{"formula": "Mn3Fe3Ga2", "sg": "Pmmm", "case": "(001) face, MnFe termination above MnGa", "xc": "DFT (r2SCAN)", "work function [eV]": 4.5}
{"formula": "Y3ZrZn4", "sg": "P4/mmm", "case": "(201) face, Y termination above Y, Zr and Y", "xc": "DFT (r2SCAN)", "work function [eV]": 3.3}
{"formula": "Hf4ZrC4", "sg": "I4/m", "case": "(001) face, Hf4ZrC4 termination above Hf4ZrC4", "xc": "DFT (r2SCAN)", "work function [eV]": 3.5}
{"formula": "BaZnSi", "sg": "P63/mmc", "case": "(10-11) face, half a layer of Ba termination above Zn", "xc": "DFT (r2SCAN)", "work function [eV]": 2.3}
{"formula": "Y3PTe2", "sg": "C2/m", "case": "(10-1) face, Y termination above YPTe2", "xc": "r2SCAN+rVV10", "work function [eV]": 3.0}
{"formula": "Zr8Pd3Zn", "sg": "P4/mmm", "case": "(100) face, Zr4PdZn termination above Zr4Pd2", "xc": "DFT (r2SCAN)", "work function [eV]": 3.5}
{"formula": "monoclinic Ta6S", "case": "(20-1) face, 2 Ta termination above 2 Ta and Ta", "xc": "DFT (r2SCAN)", "work function [eV]": 3.9}
{"formula": "Ca8In3", "sg": "P-1", "case": "(010) face, half a layer of Ca termination above In and 2 Ca", "xc": "DFT (r2SCAN)", "work function [eV]": 3.1}